DFT results

monoclinic Ga9 Nb1 Ta1 Zr1 (Cm, no. 8) / WC (remark: doubtful: it includes the strain energy of another functional's geometry) / energy of mixing ΔE$_{mix}$ (reference states: ZrTa$_{2}$Ga$_{9}$ and ZrNb$_{2}$Ga$_{9}$, both in space group C2/m): -0.449 meV/atom